First-principles data

InGaZnO4 in the R3m structure with 11.1% Ta occupancy of the Zn positions (dopant density 1.4×10²¹ cm⁻³), crystal with Ga and Zn in separate layers, periodic array of neutral dopants, at the undoped r2SCAN lattice, site symmetry m, no spin-orbit coupling by TASK on r2SCAN geometries (remark: not checked against measurements; another form is close in energy, and other methods may prefer it) → average position of the lowest majority-spin Ta d state in the conduction band above E_VBM 3.69 eV, low-energy edge of the first majority-spin tantalum d level in the conduction band, referenced to the valence band top 3.67 eV, top of the lowest Ta d level for majority spin inside the conduction band, VBM-referenced 3.70 eV, occupancy of the lowest majority-spin Ta d level in the conduction band 100 %, localisation on the Ta atom of the lowest majority-spin Ta d band in the conduction band 74 %